DFT results

At the r2SCAN meta-GGA level, Tc on Hf's site in monoclinic HfO2 [P21/c] (net spin 1 μB at charge -4 and 0 μB at charge -5) (remark: one charge is never the lowest (negative U); an unsure charge correction) shows a total mass-weighted distortion ΔQ (-4/-5) of 2.29 amu^½ Å and a largest atom displacement on changing charge state, -4/-5 of 0.12 Å.